compound	functional	remark	thermochemical threshold at 0 K [eV]
the gas-phase dissociative electron attachment e⁻ + CoFCl2 → CoFCl + Cl⁻	PBE0-D3(BJ)//ωB97X-D3(BJ)	not checked against measurements	-1.45